| crystal | symmetry | case | theory | remark | isotropic hfcc a(³¹P) [MHz] | ³¹P anisotropic hyperfine coupling constant b (A∥ = a + 2b) [MHz] |
|---|---|---|---|---|---|---|
| zinc-blende InP | F-43m | interstitial P, charge +2, spin 1/2, about C3v symmetry, nucleus: P with 1 P at 2.34 Å and 4 In at 2.63 to 2.75 Å, 2.34 Å from the atom with the most spin, mean of 3 alike | DD-PBE0 on HSE06 geometries | this charge is never the stable one; the isotropic part lacks core polarization | 55.9 | 24.2 |